Simulation summary

Crystal  Symmetry  System  Method  Remark  Result
In$_3$PBi$_2$  P4/mmm  -  DFT-LDA  -  electronic DOS in a window of about ±0.2 eV centered on the Fermi energy 0.535 states/eV per atom
hafnium manganese chromium oxide HfMnCrO$_6$  P312  using the TiMnCrO$_6$ cell parameters  SCAN+rVV10  -  net spin moment 0.56 Bohr magnetons per atom
Hf-Pd-Ni-Al compound HfPdNiAl  F$\bar{4}$3m  -  PBEsol+DMFT  -  max. long-lived d moment (PM state) 0.101 μB; maximum equal-time d-shell moment 1.012 μB; mass enhancement factor 1.168
Fe-Pt-Ni compound Fe$_3$PtNi$_2$  P3m1  using the Ru$_3$PtNi$_2$ cell parameters  DFT-LDA  -  net spin moment 1.57 Bohr magnetons per atom
Pb3Cd2Se2Te3  R3m  -  TASK  -  computed band gap 0.97 eV
indium gallium arsenide InGa$_6$As$_7$  R3m  -2.4% biaxial (0001) strain at constant perpendicular cell length  HSE06 hybrid DFT  -  computed min. direct gap 1.163 eV
Ni3AuSn2  P3m1  -  rSCAN  doubtful: it includes the strain energy of another functional's geometry  enthalpy of formation -0.11 eV/atom
TiSnPtSe6  Cm  -  rev-vdW-DF2  -  computed min. direct gap 0.486 eV
hafnium boride Hf$_3$B$_2$  P4/mbm  using the Ta$_3$B$_2$ cell parameters  HSE06 hybrid DFT  -  compression modulus 283 GPa
Mn-Co-Ni compound MnCo$_2$Ni$_9$  I4/mmm  I4/mmm atomic arrangement with 67% mixed pairs  r2SCAN meta-GGA  -  net spin moment 1.17 Bohr magnetons per atom
indium aluminum selenide InAlSe$_3$  Cmc2$_1$  -  HSE06+D3  -  maximum distance from Al to its first-shell neighbors 2.417 Å
Al$_2$SSe$_2$  P$\bar{3}$m1  -  HSE12  -  computed min. direct gap 2.393 eV
Co4GeSi  P4/mmm  on the lattice of Pt4GeSi  DFT-LDA  -  net spin moment 0.44 Bohr magnetons per atom
V3Se  I-42m  -  SCAN+rVV10  -  electronic DOS in a window of about ±0.4 eV centered on the Fermi energy 0.823 states/eV per atom
Co2NbGe2  I4/mmm  -  RPA@r²SCAN  -  enthalpy of formation -0.14 eV/atom
NiGaSi$_2$O$_6$  R3  R3 atomic arrangement with 46% mixed pairs  vdW-DF2  -  net spin moment 0.12 Bohr magnetons per atom